| Compound | System | Functional | Remark | O 1s binding energy shift in the initial-state approximation, relative to the O mean in the pristine film [eV] | Initial-state contribution to the O 1s binding energy shift, referenced to the same atom with no defect present [eV] |
|---|---|---|---|---|---|
| amorphous indium-gallium oxide (2:1 In:Ga) | O atom (of a hydroxyl; neighbours Ga at 1.99 Å (which has 5 O), Ga at 2.01 Å (6 O), In at 2.31 Å (6 O); H at 1.022 Å; 1.02 Å from the defect) at interstitial H (charge +1; as a hydroxyl; nearest metals Ga at 2.4 Å, Ga at 2.4 Å, Ga at 2.4 Å, In at 2.8 Å and In at 2.9 Å) | r2SCAN | not checked against measurements; a learned potential made the glass; without the cell's charged background, about 0.2 eV higher per unit of positive charge; with the core hole its sign may differ | 0.76 | 1.32 |
| amorphous indium-zinc oxide (5:1 In:Zn) | O atom (bonded to 2 In and 1 Zn; 3.18 Å from the defect) at an O vacancy (charge +2; the missing O was bonded to 3 In; nearest metals In at 2.3 Å, In at 2.5 Å, In at 3.2 Å, In at 3.6 Å and In at 3.7 Å) | r2SCAN | not checked against measurements; a learned potential made the glass; includes a lasting rearrangement of the glass; without the cell's charged background, about 0.2 eV higher per unit of positive charge; with the core hole its sign may differ | -0.52 | -0.06 |
| amorphous indium gallium zinc oxide with an atomic ratio of In:Ga:Zn = 1:4:1 | O atom (bonded to 2 Ga and 1 Zn; to 1 In, 2 Ga and 1 Zn without the defect; 3.89 Å from the defect) at an O vacancy holding one H (charge -1; as H on metal; the missing O was bonded to 1 In, 1 Ga and 2 Zn; nearest metals Zn at 1.9 Å, Zn at 2.0 Å, Ga at 2.2 Å, In at 2.2 Å and Ga at 3.4 Å) | r2SCAN | not checked against measurements; a learned potential made the glass; metals trap two of the electrons, and in HSE06 such forms are almost never as stable as charge +1; includes a lasting rearrangement of the glass; without the cell's charged background, about 0.2 eV higher per unit of positive charge; with the core hole its sign may differ | 0.05 | 0.12 |
| amorphous gallium-zinc oxide (2:1 Ga:Zn) | O atom (neighbours Ga at 1.85 Å (which has 4 O), Ga at 1.87 Å (3 O), Zn at 1.93 Å (4 O); 2.94 Å from the defect) at an O vacancy holding one H (charge -1; as H on metal; the missing O was bonded to 3 Ga; nearest metals Ga at 1.7 Å, Ga at 1.8 Å, Ga at 2.2 Å, Zn at 2.9 Å and Ga at 3.1 Å) | r2SCAN | not checked against measurements; a learned potential made the glass; metals trap two of the electrons; without the cell's charged background, about 0.2 eV higher per unit of positive charge; with the core hole its sign may differ | -0.43 | -0.48 |
| amorphous indium-zinc oxide (1:2 In:Zn) | O atom (bonded to 4 Zn; 3.85 Å from the defect) at two interstitial H from a split H2 (charge 0; as one H on metal and a hydroxyl; the metals nearest to either H are Zn at 1.6 Å, Zn at 2.4 Å, Zn at 2.4 Å, Zn at 2.5 Å and In at 2.6 Å) | r2SCAN | not checked against measurements; a learned potential made the glass; with the core hole its sign may differ | -0.17 | 0.03 |
| amorphous indium gallium zinc oxide with an atomic ratio of In:Ga:Zn = 5:1:6 | O atom (bonded to 3 In and 1 Zn; 3.58 Å from the defect) at interstitial H (charge +1; as a hydroxyl; nearest metals In at 2.4 Å, Zn at 2.5 Å, In at 2.6 Å, In at 2.7 Å and In at 3.0 Å) | r2SCAN | not checked against measurements; a learned potential made the glass; without the cell's charged background, about 0.2 eV higher per unit of positive charge; with the core hole its sign may differ | 0.33 | 0.65 |
| amorphous indium gallium zinc oxide with an atomic ratio of In:Ga:Zn = 3:2:1 | O atom (bonded to 2 Ga and 1 Zn; 3.67 Å from the defect) at interstitial H (charge +1; as a hydroxyl; nearest metals Ga at 2.4 Å, Zn at 2.5 Å, Ga at 2.8 Å, Zn at 2.9 Å and Ga at 3.1 Å) | r2SCAN | not checked against measurements; a learned potential made the glass; without the cell's charged background, about 0.2 eV higher per unit of positive charge; with the core hole its sign may differ | -0.40 | 0.14 |
| amorphous indium gallium zinc oxide with an atomic ratio of In:Ga:Zn = 2:3:1 | O atom (neighbours Ga at 1.92 Å (which has 4 O), Ga at 1.95 Å (5 O), In at 2.19 Å (6 O), Zn at 2.39 Å (4 O); 2.42 Å from the defect) at interstitial H (charge -1; as H on metal; nearest metals Zn at 1.7 Å, Ga at 2.0 Å, In at 2.2 Å, In at 2.3 Å and Zn at 2.9 Å) | r2SCAN | not checked against measurements; a learned potential made the glass; usually not the lowest form at this charge; without the cell's charged background, about 0.2 eV higher per unit of positive charge; with the core hole its sign may differ | -0.12 | -0.54 |
| amorphous gallium-zinc oxide (5:1 Ga:Zn) | O atom (bonded to 2 Ga and 1 Zn; 2.68 Å from the defect) at an O vacancy holding two H (charge 0; as two H on metals; the missing O was bonded to 3 Ga; nearest metals Ga at 1.7 Å, Ga at 1.9 Å, Ga at 2.3 Å, Ga at 3.3 Å and Ga at 3.4 Å) | r2SCAN | not checked against measurements; a learned potential made the glass; with the core hole its sign may differ | 0.29 | 0.09 |
| amorphous indium-zinc oxide (2:1 In:Zn) | O atom (bonded to 2 In and 2 Zn; 3.45 Å from the defect) at an O vacancy (charge +2; the missing O was bonded to 1 In and 3 Zn; nearest metals Zn at 1.9 Å, Zn at 2.3 Å, Zn at 2.4 Å, In at 2.5 Å and In at 3.3 Å) | r2SCAN | not checked against measurements; a learned potential made the glass; without the cell's charged background, about 0.2 eV higher per unit of positive charge; with the core hole its sign may differ | -0.24 | -0.08 |
| amorphous In-Ga-Zn oxide (In:Ga:Zn = 2:1:3) | O atom (bonded to 1 In, 1 Ga and 1 Zn; 3.08 Å from the defect) at an O vacancy (charge 0; the missing O was bonded to 1 In, 1 Ga and 1 Zn; nearest metals Ga at 1.7 Å, Zn at 1.7 Å, In at 2.2 Å, In at 3.0 Å and Zn at 3.3 Å) | r2SCAN | not checked against measurements; a learned potential made the glass; with the core hole its sign may differ | -0.47 | -0.15 |
| amorphous indium-zinc oxide (1:1 In:Zn) | O atom (neighbours Zn at 1.95 Å (which has 4 O), In at 2.07 Å (5 O), In at 2.13 Å (5 O); 3.56 Å from the defect) at an O vacancy (charge 0; the missing O was bonded to 1 In and 3 Zn; nearest metals In at 1.5 Å, Zn at 1.9 Å, Zn at 2.2 Å, Zn at 2.9 Å and Zn at 3.3 Å) | r2SCAN | not checked against measurements; a learned potential made the glass; with the core hole its sign may differ | -0.41 | -0.54 |
| Ga₂O₃ (amorphous) | O atom (bonded to 3 Ga; 2.46 Å from the defect) at an O vacancy holding one H (charge -1; as H on metal; the missing O was bonded to 3 Ga; nearest metals Ga at 1.4 Å, Ga at 1.7 Å, Ga at 2.1 Å, Ga at 3.1 Å and Ga at 3.5 Å) | r2SCAN | not checked against measurements; a learned potential made the glass; metals trap two of the electrons; without the cell's charged background, about 0.2 eV higher per unit of positive charge; with the core hole its sign may differ | -0.24 | -0.46 |
| amorphous In-Ga-Zn oxide (In:Ga:Zn = 4:1:1) | O atom (bonded to 2 In and 1 Ga; 2.10 Å from the defect) at interstitial H (charge -1; as a hydroxyl; nearest metals Zn at 2.4 Å, In at 2.7 Å, In at 3.1 Å, Ga at 3.1 Å and Ga at 3.2 Å) | r2SCAN | not checked against measurements; a learned potential made the glass; it may ionize in a larger cell; metals trap two of the electrons, and in HSE06 such forms are almost never as stable as charge +1; includes a lasting rearrangement of the glass; without the cell's charged background, about 0.2 eV higher per unit of positive charge; with the core hole its sign may differ | 0.29 | 0.21 |
| amorphous indium-gallium oxide (1:2 In:Ga) | O atom (bonded to 3 Ga; 2.84 Å from the defect) at an O vacancy holding one H (charge +1; as H on metal; the missing O was bonded to 3 Ga; nearest metals Ga at 1.9 Å, Ga at 1.9 Å, Ga at 2.6 Å, In at 3.2 Å and Ga at 3.3 Å) | r2SCAN | not checked against measurements; a learned potential made the glass; without the cell's charged background, about 0.2 eV higher per unit of positive charge; with the core hole its sign may differ | 0.21 | -0.05 |
| amorphous indium-gallium oxide (3:1 In:Ga) | O atom (bonded to 2 In and 1 Ga; 3.72 Å from the defect) at interstitial H (charge +1; as a hydroxyl; nearest metals Ga at 2.5 Å, In at 2.5 Å, In at 2.6 Å, In at 2.6 Å and In at 3.1 Å) | r2SCAN | not checked against measurements; a learned potential made the glass; without the cell's charged background, about 0.2 eV higher per unit of positive charge; with the core hole its sign may differ | -0.21 | 0.04 |
| amorphous indium gallium zinc oxide with an atomic ratio of In:Ga:Zn = 1:1:2 | O atom (bonded to 2 Ga and 1 Zn; 3.06 Å from the defect) at an O vacancy (charge 0; the missing O was bonded to 2 In and 1 Ga; nearest metals Ga at 1.5 Å, In at 1.7 Å, In at 2.2 Å, Ga at 3.3 Å and Ga at 3.5 Å) | r2SCAN | not checked against measurements; a learned potential made the glass; with the core hole its sign may differ | -0.46 | -0.35 |
| amorphous indium-gallium oxide (1:1 In:Ga) | O atom (bonded to 2 In and 1 Ga; 2.91 Å from the defect) at an O vacancy holding two H (charge +2; as one H on metal and a hydroxyl; the missing O was bonded to 2 In and 1 Ga; nearest metals Ga at 1.8 Å, In at 2.3 Å, In at 2.9 Å, In at 3.7 Å and Ga at 3.7 Å) | r2SCAN | not checked against measurements; a learned potential made the glass; without the cell's charged background, about 0.2 eV higher per unit of positive charge; with the core hole its sign may differ | -0.40 | 0.05 |
| amorphous indium gallium zinc oxide with an atomic ratio of In:Ga:Zn = 1:3:2 | O atom (bonded to 2 Ga and 1 Zn; 3.91 Å from the defect) at interstitial H (charge -1; as a hydroxyl; nearest metals Ga at 2.5 Å, Zn at 2.5 Å, Zn at 2.6 Å, Ga at 2.7 Å and In at 2.9 Å) | r2SCAN | not checked against measurements; a learned potential made the glass; metals trap two of the electrons, and in HSE06 such forms are almost never as stable as charge +1; includes a lasting rearrangement of the glass; without the cell's charged background, about 0.2 eV higher per unit of positive charge; with the core hole its sign may differ | -0.27 | -0.02 |
| amorphous indium gallium zinc oxide with an atomic ratio of In:Ga:Zn = 10:1:1 | O atom (bonded to 3 In; 3.06 Å from the defect) at interstitial H (charge -1; as a hydroxyl; nearest metals In at 2.7 Å, In at 2.8 Å, In at 2.8 Å, In at 3.0 Å and In at 3.0 Å) | r2SCAN | not checked against measurements; a learned potential made the glass; metals trap two of the electrons, and in HSE06 such forms are almost never as stable as charge +1; includes a lasting rearrangement of the glass; without the cell's charged background, about 0.2 eV higher per unit of positive charge; with the core hole its sign may differ | -0.39 | 0.08 |
| amorphous gallium-zinc oxide (1:5 Ga:Zn) | O atom (bonded to 1 Ga and 3 Zn; 2.87 Å from the defect) at interstitial H (charge -1; as H on metal; nearest metals Zn at 1.7 Å, Zn at 1.8 Å, Zn at 2.8 Å, Zn at 3.3 Å and Zn at 3.4 Å) | r2SCAN | not checked against measurements; a learned potential made the glass; usually not the lowest form at this charge; without the cell's charged background, about 0.2 eV higher per unit of positive charge; with the core hole its sign may differ | -0.43 | -0.45 |
| amorphous indium gallium zinc oxide with an atomic ratio of In:Ga:Zn = 1:2:1 | O atom (bonded to 1 In, 2 Ga and 1 Zn; 2.62 Å from the defect) at an O vacancy with two H 2.2 and 4.7 Å away (charge +2; as one H on metal and a hydroxyl; the missing O was bonded to 2 In, 1 Ga and 1 Zn; the metals nearest to the vacant site are Zn at 2.0 Å, Ga at 2.1 Å, In at 2.5 Å, In at 2.9 Å and Ga at 3.2 Å) | r2SCAN | not checked against measurements; a learned potential made the glass; without the cell's charged background, about 0.2 eV higher per unit of positive charge; with the core hole its sign may differ | 0.50 | -0.14 |
| InGaZnO₄ (amorphous) | O atom (bonded to 1 Ga and 2 Zn; 3.12 Å from the defect) at an O vacancy (charge +2; the missing O was bonded to 4 Zn; nearest metals Zn at 2.3 Å, Zn at 2.4 Å, Zn at 2.4 Å, Zn at 3.3 Å and Zn at 3.4 Å) | r2SCAN | not checked against measurements; a learned potential made the glass; without the cell's charged background, about 0.2 eV higher per unit of positive charge; with the core hole its sign may differ | -0.32 | 0.27 |
| amorphous indium-zinc oxide (1:5 In:Zn) | O atom (bonded to 2 In and 2 Zn; 3.37 Å from the defect) at an O vacancy holding two H (charge +2; as one H on metal and a hydroxyl; the missing O was bonded to 4 Zn; nearest metals Zn at 1.9 Å, Zn at 2.0 Å, Zn at 2.2 Å, Zn at 2.4 Å and Zn at 2.7 Å) | r2SCAN | not checked against measurements; a learned potential made the glass; without the cell's charged background, about 0.2 eV higher per unit of positive charge; with the core hole its sign may differ | 0.21 | -0.08 |